LaNiGe2Si (I4mm) was studied in r2SCAN, where its formation energy from the elements equals -0.64 eV atom⁻¹.

Within DD-r2SCANH with spin-orbit coupling, NaInI2 (R-3m, no. 166) is found to have a DD-r²SCANH direct–fundamental gap difference E_g,dir − E_g of 0.24 eV.

LiSbS2 (P2_1/m, no. 11) was studied in r2SCAN+rVV10, where its volume equals 20.6 A^3/atom.

BaMgGa (Pnma, no. 62) was studied in r2SCAN, where its calculated energy gap equals 0.00 eV.

CsSrIrH6 (F-43m, no. 216) was studied in r2SCAN, where its formation energy from the elements equals -0.53 eV atom⁻¹.

Ba2SrTaO5(OH) (P1, no. 1) was studied in r2SCAN, where its magnetization M equals 0.00 μ_B/atom.

Within r2SCAN, of the electrons alone, at long wavelengths, Rb2CdGe4 (Imm2, no. 44) is found to have a birefringence Δn of 1.009 and an optical refractive index of 2.544.

ordered Hf0.75Zr0.25OSe (R3, no. 146) was studied in r2SCAN with independent particles and HSE06's gap, at 589 nm, where its Δn at 589 nm (for hν < direct E_g) equals 0.017 and its refractive index n at 589 nm (below the direct band gap) equals 2.84.

Within HSE06, CdCrO4 (Cmcm) is found to have a calculated energy gap of 3.50 eV.

ZnZr(BO3)2 (R-3, no. 148) was studied in r2SCAN, where its effective hole mass m_h* along the direction of largest mass equals 2.34 m0, its separation ΔE between the top valence band and the next lower band at the hole band edge equals 0.52 eV, its minimum CB to CB+1 separation ΔE_min around the CBM equals 0.02 eV, its minimum energy spacing between the highest and second-highest valence bands near the band edge equals 0.39 eV, its magnitude of the exchange splitting of the conduction band edge equals 0.00 eV and its energy separation between the VBM and the opposite-spin valence band edge equals 0.00 eV.

1T-Lu2CCl2 (P-3m1, no. 164) was studied in r2SCAN+rVV10, where its magnetization M equals 0.00 μ_B/atom.

Within r2SCAN+rVV10, In6Te2Se7 (Cm, no. 8) is found to have an electron density-of-states effective mass of 0.121 m0, an electron effective mass in the lightest direction of 0.126 m0, a largest principal value of the conduction-band effective mass tensor of 0.128 m0, an energy of the next band above the CBM at the same k-point, relative to the CBM of 1.21 eV, a density of states effective mass of holes m_dh of 5.92 m0 and a smallest principal effective mass of holes of 1.113 m0.